Interstitial helium at an IDB*-type inversion domain boundary on the (101̄0) plane of indium(III) nitride (InN) in P6₃mc (charge 0) was studied in r²SCAN, where its Bader charge of He at the lowest-energy site in the fault equals -0.07 e, its nearest-neighbor distance of He at the most stable fault site equals 2.388 Å, its Bader charge of He far from the fault equals -0.07 e, its He nearest-neighbour distance far from the fault plane equals 2.354 Å and its relaxation volume far from the fault equals 3.0 Å³.
Within r2SCAN+rVV10, one He atom in a-SiBCN containing 8 at.% H (Si₂₈B₂₄N₅₄C₈H₁₀ cell) (at one cell's lowest site, centred 3.25 Å from the nearest atom of the undisturbed glass, closest contact He to N 3.25 Å, at rest) (remark: the glass is a bond-switching model) is found to have a net atomic charge on He (Bader) of -0.01 e, a maximum atomic displacement of the glass of 0.00 Å and a strain energy stored in the glass of 0.00 eV.
Within r2SCAN+rVV10, one He atom in Nb₂O₅ in non-crystalline form (at one cell's bottleneck, in a ring of 6 Nb and 6 O atoms, centred 1.99 Å from the nearest atom of the undisturbed glass, closest contact He to O 2.20 Å, at the transition state) (remark: a learned potential made the glass) is found to have a net atomic charge on He (Bader) of -0.03 e, a maximum atomic displacement of the glass of 0.23 Å and a strain energy stored in the glass of 0.12 eV.
Within r2SCAN+rVV10, one He atom in low-density amorphous SiO₂ network (at one cell's lowest site, centred 3.11 Å from the nearest atom of the undisturbed glass, closest contact He to O 3.12 Å, at rest) (remark: the glass is a bond-switching model) is found to have a net atomic charge on He (Bader) of -0.01 e, a maximum atomic displacement of the glass of 0.01 Å and a strain energy stored in the glass of 0.00 eV.
Within r²SCAN, interstitial He at the coherent twin boundary on (111) in InAs in F-43m (a rotation twin, charge 0) is found to have a Bader charge of He at the lowest-energy site in the fault of -0.06 e, a nearest-neighbor distance of He at the most stable fault site of 2.829 Å, a Bader charge of He far from the fault of -0.07 e, a He nearest-neighbour distance far from the fault plane of 2.703 Å and a relaxation volume far from the fault of 4.0 Å³.
Within r2SCAN+rVV10, one He atom in Al₂SiO₅ in non-crystalline form (at one cell's lowest site, centred 2.62 Å from the nearest atom of the undisturbed glass, closest contact He to O 2.64 Å, at rest) (remark: a learned potential made the glass) is found to have a net atomic charge on He (Bader) of -0.02 e, a maximum atomic displacement of the glass of 0.03 Å and a strain energy stored in the glass of 0.00 eV.
Within r2SCAN+rVV10, one He atom in Ta₂O₅ in non-crystalline form (at one cell's bottleneck, in a ring of 5 Ta and 5 O atoms, centred 1.88 Å from the nearest atom of the undisturbed glass, closest contact He to O 2.15 Å, at the transition state) (remark: a learned potential made the glass) is found to have a net atomic charge on He (Bader) of -0.03 e, a maximum atomic displacement of the glass of 0.29 Å and a strain energy stored in the glass of 0.20 eV.
One He atom in ZrSiO₄ in non-crystalline form (at one cell's bottleneck, in a ring of 2 Zr, 3 Si and 5 O atoms, centred 1.96 Å from the nearest atom of the undisturbed glass, closest contact He to O 2.18 Å, at the transition state) was studied in r2SCAN+rVV10 (remark: a learned potential made the glass), where its net atomic charge on He (Bader) equals -0.03 e, its maximum atomic displacement of the glass equals 0.25 Å and its strain energy stored in the glass equals 0.15 eV.
One He atom in Al₂O₃ in non-crystalline form (at one cell's bottleneck, in a ring of 4 Al and 4 O atoms, centred 1.91 Å from the nearest atom of the undisturbed glass, closest contact He to O 2.05 Å, at the transition state) was studied in r2SCAN+rVV10 (remark: a learned potential made the glass), where its net atomic charge on He (Bader) equals -0.06 e, its maximum atomic displacement of the glass equals 0.15 Å and its strain energy stored in the glass equals 0.19 eV.
Within r2SCAN+rVV10, one He atom in Si₃₀C₁₀O₅₅H₃₀ supercell representing OSG (SiCOH) with 1 terminal methyl per 3 Si (at one cell's bottleneck, in a ring of 11 Si and 11 O atoms, centred 1.78 Å from the nearest atom of the undisturbed glass, closest contact He to H 2.09 Å, at the transition state) (remark: the glass is a bond-switching model) is found to have a net atomic charge on He (Bader) of -0.02 e, a maximum atomic displacement of the glass of 0.36 Å and a strain energy stored in the glass of 0.06 eV.
Within r2SCAN+rVV10, one He atom in non-crystalline silicon oxycarbide containing 9 atom % C but no H (simulation cell Si₄₂C₁₀O₆₄) (at one cell's lowest site, centred 2.94 Å from the nearest atom of the undisturbed glass, closest contact He to O 2.94 Å, at rest) (remark: the glass is a bond-switching model) is found to have a net atomic charge on He (Bader) of -0.01 e, a maximum atomic displacement of the glass of 0.00 Å and a strain energy stored in the glass of 0.00 eV.
Within r2SCAN (VASP), interstitial He at the I3 (T2) stacking fault on (0001) in germanium (Ge) in P6₃/mmc (charge 0) is found to have a net Bader charge on He at the most stable site in or next to the fault of -0.1 e, a d_min(He–Ge) at the lowest-energy site in or beside the fault of 2.658 Å, a Bader charge of He far from the fault of -0.1 e, a smallest helium–germanium separation well away from the fault of 2.657 Å and a relaxation volume far from the fault of 3.2 Å³.
Within r²SCAN, helium interstitial at the I1 intrinsic stacking fault on the (0001) plane in zinc(II) oxide (ZnO) in P6₃mc (charge 0) is found to have a Bader charge of He at the lowest-energy site in the fault of -0.05 e, a nearest-neighbor distance of He at the most stable fault site of 2.049 Å, a Bader charge of He far from the fault of -0.05 e, a He nearest-neighbour distance far from the fault plane of 2.144 Å and a relaxation volume far from the fault of 3.1 Å³.
Within r2SCAN+rVV10, one He atom in hydrogenated amorphous silicon carbide (SiC:H) with 42% H (modelled as Si40C44H60) (at one cell's bottleneck, in a ring of 12 Si and 12 C atoms, centred 1.6 Å from the nearest atom of the undisturbed glass, closest contact He to H 1.82 Å, at the transition state) (remark: the glass is a bond-switching model) is found to have a net atomic charge on He (Bader) of -0.04 e, a maximum atomic displacement of the glass of 0.25 Å and a strain energy stored in the glass of 0.12 eV.
An interstitial helium atom at a (110)-oriented antiphase boundary in gallium(III) phosphide (GaP) in F4̄3m (after sliding sideways from the ideal structure, charge 0) was studied in r2SCAN (VASP), where its Bader charge of He at the lowest-energy site in the fault equals -0.1 e, its distance from He to its nearest Ga neighbour at the most energetically favourable site in the fault equals 2.370 Å, its Bader charge of He far from the fault equals -0.1 e, its smallest helium–gallium separation well away from the fault equals 2.418 Å and its relaxation volume far from the fault equals 3.7 Å³.
One He atom in HfO₂ in non-crystalline form (at one cell's lowest site, centred 2.57 Å from the nearest atom of the undisturbed glass, closest contact He to O 2.60 Å, at rest) was studied in r2SCAN+rVV10 (remark: a learned potential made the glass), where its net atomic charge on He (Bader) equals -0.02 e, its maximum atomic displacement of the glass equals 0.03 Å and its strain energy stored in the glass equals 0.00 eV.
One He atom in amorphous SiO₂ with one OH group per six Si atoms (Si₃₆O₇₅H₆ model) (at one cell's lowest site, centred 3.2 Å from the nearest atom of the undisturbed glass, closest contacts He to O 3.20 Å and He to O 3.35 Å, at rest) was studied in r2SCAN+rVV10 (remark: the glass is a bond-switching model), where its net atomic charge on He (Bader) equals -0.01 e, its maximum atomic displacement of the glass equals 0.02 Å and its strain energy stored in the glass equals 0.00 eV.